First-principles data

At the GAM level, the (110) Ir$_{2}$Co$_{3}$ surface (space group #139) (7.5 Å slab) shows a near-Fermi-level density of states (DOS, window half-width ≈ 0.2 eV) of 1.311 states/eV per atom, a spin polarization near the Fermi level of -44.94 % and a maximum site-projected spin moment of 1.959 μB.
At the r2SCAN+SOC level, Hf$_{4}$MoPd$_{3}$ (space group #123) shows a near-Fermi-level density of states (DOS, window half-width ≈ 0.2 eV) of 0.831 states/eV per atom.